Simulation summary

DFT-LDA gives CoPdSi₂ [P2₁, no. 4] (+2.4% strain along the [100] axis, no transverse cell relaxation) an electronic density of states near the Fermi level (within about 0.2 eV) of 0.421 states/eV per atom, an E(ε) − E(0) of 5.961 meV atom⁻¹ and a σ_uniaxial (tensile > 0) of 6.168 GPa.

mBJ gives MgZn₂Se₃ [Imm2, no. 44] a directional harmonic mean hole mass ⟨1/m_h*⟩⁻¹ of 0.490 m_0.